First-principles data

HSE06 predicts that Mg4Al2Ta2SeN7 [#1] (large pair separation) (remark: doubtful: it includes the strain energy of another functional's geometry) has a pair interaction energy E_int (negative values indicate attraction) of -0.755 eV.

r²SCAN+SOC predicts that YPo [#225] has a DOS within ~0.4 eV of EF of 0.633 states/eV per atom.

PBEsol predicts that Mg4WTe3O16 [#5] (remark: doubtful) has a harmonic average of the effective mass of holes over crystal directions of 8.843 m_0.

PBEsol gives a neutral Ga-on-Au antisite defect (Ga_Au) (4-fold site) in Ba2Au3InGa4 [#115] (30-atom simulation cell, with respect to the elemental phases) a formation energy E_f of 0.2 eV.